First-principles data

We ran DD-r2SCANH on P substituting for O (3-fold site) in beta-B2O3 (Cmc21) (1 in 18) and found that its calculated energy gap between occupied and unoccupied states is 4.971 eV, its total magnetic moment per cell is 1 Bohr magnetons and its largest on-site spin moment is 0.329 Bohr magnetons. When iron at the molybdenum position (FeMo) (next to 4 Mo and 4 W) in cubic ordered W0.25Mo0.75 (Fm-3m, no. 225) (16.7% Fe-doped) is calculated with DFT-HSE06 (remark: doubtful: the moment doesn't fit the electron count, so bands are partly filled on this k-mesh), the calculated energy gap between occupied and unoccupied states is 0.000 eV, the total magnetic moment per cell is 2.111 Bohr magnetons and the largest on-site spin moment is 3.049 Bohr magnetons.